BLYP gives Hg₄SnSe₂Te₃ (space group Cm, monoclinic) an average DOS within approximately ±0.2 eV of the Fermi level of 0.225 states/eV per atom.